Computed values

compound; space group; functional; result
InSbO3; R-3, no. 148; r2SCAN+rVV10; "hole mass (in the ab plane) 2.1 m_e; hole mass (along c) 4.8 m_e"
Li3Tl2NiO6; C2/m, no. 12; r2SCAN+U; "hole mass (along b) 1.3 m_e; hole mass (at 15° from the normal to the ab plane) 2.3 m_e"
Rb2PtBr2Cl4; I4/mmm, no. 139; r2SCAN+rVV10; "hole mass (in the ab plane) 2.8 m_e; hole mass (along c) 1.1 m_e"
Ca7MnN6; Pbcn, no. 60; r2SCAN; "hole mass (along a) 4.5 m_e; hole mass (along b) 11 m_e; hole mass (along c) 12 m_e"
BaGe6N8; Imm2; r2SCAN; "hole mass (along a) 0.74 m_e; hole mass (along b) 4.2 m_e; hole mass (along c) 5.7 m_e"
Li3LaY2Te6; C2/m, no. 12; r2SCAN+rVV10; "hole mass (normal to the ab plane) 0.28 m_e; hole mass (along a) 1.5 m_e; hole mass (along b) 1.6 m_e"
SrGa2I6; R3, no. 146; r2SCAN+rVV10; "hole mass (in the ab plane) 3.4 m_e; hole mass (along c) 1.6 m_e"
NaBe2AsH2; P2_1/m, no. 11; r2SCAN; "hole mass (along b) 0.72 m_e; hole mass (at 7° from [101]) 1.5 m_e; hole mass (at 8° from [10−1]) 6.5 m_e"
Mg3MnN3; Cmcm; r2SCAN; "hole mass (along c) 0.27 m_e; hole mass (along a) 10 m_e"
Li3AlSb2; Ibam, no. 72; r2SCAN; "hole mass (along c) 0.27 m_e; hole mass (along a) 0.42 m_e; hole mass (along b) 0.85 m_e"
zavaritskite (BiOF); P4/nmm; r2SCAN; "hole mass (in the ab plane) 5.6 m_e; hole mass (along c) 1.2 m_e"
Bi4V2O11; Cm, no. 8; r2SCAN; "hole mass (along b) 1.4 m_e; hole mass (at 16° from the normal to the ab plane) 4.3 m_e; hole mass (at 16° from a) 9.4 m_e"
Na3Sc3PuS8; R-3m; r2SCAN; "hole mass (in the ab plane) 1.3 m_e; hole mass (along c) 6.6 m_e"
Cs4Rb2BiSb; P-6m2; r2SCAN+rVV10; "hole mass (in the ab plane) 1.6 m_e; hole mass (along c) 2.1 m_e"
NaGdMo2O8; I-4; r2SCAN; "hole mass (in the ab plane) 2.4 m_e; hole mass (along c) 14 m_e"
C12H22O4Pb; P-1; r2SCAN+rVV10; "hole mass (along b) 1.1 m_e; hole mass (along a) 32 m_e"
C10H6Br2Cl2CuF2N2; P2_1/c, no. 14; r2SCAN+rVV10; hole mass (at 9° from [101]) 30 m_e
K2ZrH6; Ama2, no. 40; r2SCAN; "hole mass (along a) 1.2 m_e; hole mass (along b) 1.6 m_e; hole mass (along c) 5.8 m_e"
Ba4Ag2Mn2O2(AsO3)(AsO4)3; P1, no. 1; r2SCAN+U; "hole mass (at 10° from a) 2.3 m_e; hole mass (at 10° from b) 3.4 m_e"
AgPtF5; C2/c; r2SCAN; "hole mass (at 19° from c) 2.9 m_e; hole mass (along b) 6.6 m_e; hole mass (at 19° from the normal to the bc plane) 14 m_e"
RbVO(SO4)2; P2_12_12_1, no. 19; r2SCAN; "hole mass (along a) 9.8 m_e; hole mass (along c) 26 m_e; hole mass (along b) 41 m_e"
LaP5O14; Pmna; r2SCAN; "hole mass (along a) 19 m_e; hole mass (along c) 26 m_e; hole mass (along b) 39 m_e"
LiCoPaO4; Imma; r2SCAN+U; "hole mass (along a) 2.0 m_e; hole mass (along b) 3.5 m_e; hole mass (along c) 6.2 m_e"
SrIn2Te2Se2; Cccm, no. 66; r2SCAN+rVV10; "hole mass (along b) 0.41 m_e; hole mass (along c) 1.2 m_e; hole mass (along a) 1.2 m_e"